Calculated properties

With DFT-PBEsol, we obtain for LiTa2N3 in P3_112, trigonal a magnetization M of 0.0 μB per atom.
With DFT-r2SCAN, we obtain for LaNi2Zn5 in Immm a magnetization M of 0.0 μB per atom.
With DFT-r2SCAN, we obtain for AuAl36B11N48 in P1 (remark: the magnetic order is undecided) a magnetization M of 0.0 μB per atom.
Calculations on orthorhombic cadmium metastannate with DFT-HSE06 yield a magnetization M of 0.0 μB per atom.